formula & case & theory & remark & formation energy referenced to gas-phase CH$_4$ and H$_2$ [eV] & shift in adsorption energy vs. the clean surface (positive if weaker) [eV] \\
\hline
adsorbed C$_2$H$_5$ on Ir(111) with preadsorbed CO at 7.8 per nm² & 1.03 nm² cell & RPBE//rev-vdW-DF2 & the same calculation in rev-vdW-DF2 missed its lab check on clean surfaces; the layer rearranges into a higher form than its reference, and a lower one may exist & 2.66 & 1.09 \\